First-principles data

When In_Al near the a-Al2O3/a-InGaZn4O7 interface (2.1 Å into the amorphous Al2O3 from interface 1, at a site bonded to 4 O) is calculated with TASK (remark: one site in one model; shallow levels aren't counted), the charge state stable throughout the band gap of amorphous InGaZn4O7 is 0.00 e. When an O vacancy with added 2 H near the interface of amorphous HfO2 on amorphous InGaZn4O7 (1.0 Å into the amorphous HfO2 from interface 1) is calculated with TASK (remark: one site in one model; shallow levels aren't counted; the passivant doesn't stay bonded at the defect; the defect moves or rebonds away from this site; its depth differs with its charge), the charge state stable throughout the band gap of amorphous InGaZn4O7 is 4 e.